Simulation summary

PBEsol gives a (110)-oriented surface of Fe-Co-Pd compound Fe2CoPd in P4/mmm, no. 123 (d_slab = 3.8 Å) a density of states within about 0.2 eV of the Fermi level of 0.906 states/eV per atom and a largest spin moment on one atom of 2.907 μB.
PBE gives scheelite-type hafnium germanate a lattice constant a of 4.889 Å and a lattice constant c of 10.59 Å. As measured, it has a = 4.85, c = 10.5 Å (scheelite).
r2SCAN predicts that the (110) surface of Mo in Im-3m (15.7 Å film) has a density of states within about 0.2 eV of the Fermi level of 0.714 states/eV per atom.
HSE06@PBE gives a 2D sheet of Al2TeSe in R3m, no. 160 (3-layer) a calculated band gap of 1.72 eV.
PET-OMat-S (machine-learned potential) gives Sn3SiGe2C2 in Cmm2 a shear modulus (Hill average) of 16.61 GPa, a Young's modulus (Hill average) of 46.26 GPa, a highest zone-centre vibration of the computed cell of 664.6 cm⁻¹, a Poisson's ratio (Hill average) of 0.392, a Vickers hardness (empirical estimate) of 2.509 GPa and a longitudinal speed of sound in a polycrystal of 4.088 km/s.
PBEsol gives B4 magnesium oxide a mean electron effective mass of 0.34 electron masses.
PET-OMat-S (machine-learned potential) gives a (110)-oriented surface of ruthenium nickel germanide RuNiGe2 in P4/mmm, no. 123 (d_slab = 4.3 Å) a surface energy of 0.78 J/m².
PBE+D3(BJ) gives a 2D sheet of 3R-molybdenum disulfide in R3m, no. 160 (3-layer) a cleavage energy of 0.55 J/m².